DFT results

Q: What does r2SCAN give for monoclinic Ca4BiO(PO4)3 (P2_1/m)?
A: The conduction-band effective mass is 1.80 m_e.

Task: estimate the r2SCAN result for trigonal LiZnAlF6 (P-31c).
Answer: conduction-band effective mass 0.63 m_e

Task: estimate the r2SCAN result for orthorhombic Na3Al2(PO4)2F3 (Cmc2_1).
Answer: conduction-band effective mass 0.54 m_e

Task: estimate the r2SCAN+rVV10 result for triclinic C7H8N2OS2 (P-1).
Answer: conduction-band effective mass 1.70 m_e

Task: estimate the r2SCAN result for orthorhombic BaCaGe (Pnma).
Answer: conduction-band effective mass 0.36 m_e

Q: What does r2SCAN+U+rVV10 give for monoclinic CrGe2Br6 (C2/m)?
A: The conduction-band effective mass is 1.90 m_e.

Task: estimate the r2SCAN+rVV10 result for rhombohedral Rb4BiNp3Te8 (R-3m).
Answer: conduction-band effective mass 0.67 m_e

Q: What does r2SCAN give for triclinic Sr4Bi3F17 (P1)?
A: The conduction-band effective mass is 35.00 m_e.

Task: estimate the r2SCAN result for rhombohedral Ba2YBiO6 (R-3).
Answer: conduction-band effective mass 0.56 m_e

Q: What does r2SCAN+rVV10 give for orthorhombic BaSeCl (Immm)?
A: The conduction-band effective mass is 0.39 m_e.

Q: What does r2SCAN+U give for orthorhombic Mn3V2O8 (Cmce)?
A: The conduction-band effective mass is 8.10 m_e.

Task: estimate the r2SCAN+rVV10 result for monoclinic CsBeUS4 (P2_1/m).
Answer: conduction-band effective mass 2.60 m_e

Q: What does r2SCAN+rVV10 give for Ba2SeS (Pmmn)?
A: The conduction-band effective mass is 0.43 m_e.

Q: What does r2SCAN+U+rVV10 give for monoclinic CoC4O4·6H2O (P2_1/c)?
A: The conduction-band effective mass is 3.80 m_e.

Task: estimate the r2SCAN+rVV10 result for monoclinic In2HfI4Br2 (C2/m).
Answer: conduction-band effective mass 1.10 m_e

Task: estimate the r2SCAN+rVV10 result for In2Te5(II) (C2/c).
Answer: conduction-band effective mass 0.56 m_e

Task: estimate the r2SCAN result for hexagonal Ca(OH)Cl (P6_3mc).
Answer: conduction-band effective mass 0.43 m_e

Task: estimate the r2SCAN+U result for monoclinic Ba2FeAs2O6 (C2/m).
Answer: conduction-band effective mass 1.30 m_e

Task: estimate the r2SCAN+rVV10 result for rhombohedral NaICl2 (R-3m).
Answer: conduction-band effective mass 0.61 m_e

Task: estimate the r2SCAN+rVV10 result for monoclinic CsCaTaS4 (P2_1/m).
Answer: conduction-band effective mass 1.60 m_e

Q: What does r2SCAN give for monoclinic Li5TaO5 (C2/m)?
A: The conduction-band effective mass is 1.20 m_e.

Task: estimate the r2SCAN result for corundum-type Mg4Ta2O9.
Answer: conduction-band effective mass 1.40 m_e

Q: What does r2SCAN give for tetragonal Cs2SiH5F (I4mm)?
A: The conduction-band effective mass is 0.57 m_e.

Task: estimate the r2SCAN+U result for tetragonal Sr2MnMoO6 (I4/m).
Answer: conduction-band effective mass 1.20 m_e

Task: estimate the r2SCAN+rVV10 result for orthorhombic TlCu2Br2Cl (Cmcm).
Answer: conduction-band effective mass 0.63 m_e

Q: What does r2SCAN+rVV10 give for TlTmIn2Cl6 (R-3)?
A: The conduction-band effective mass is 0.81 m_e.

Task: estimate the r2SCAN+U result for triclinic NiTa2Te2O10 (P-1).
Answer: conduction-band effective mass 1.40 m_e

Q: What does r2SCAN+rVV10 give for triclinic C15H17N3 (P-1)?
A: The conduction-band effective mass is 4.30 m_e.

Task: estimate the r2SCAN+rVV10 result for C10H14NO5P (P21).
Answer: conduction-band effective mass 1.70 m_e

Task: estimate the r2SCAN+rVV10 result for orthorhombic KGe3As3 (Pnma).
Answer: conduction-band effective mass 0.36 m_e

Q: What does r2SCAN+rVV10 give for triclinic ordered Sb2Se2.25S0.75 (P-1)?
A: The conduction-band effective mass is 0.43 m_e.

Task: estimate the r2SCAN+U result for tetragonal MgInVO4 (P4_1).
Answer: conduction-band effective mass 28.00 m_e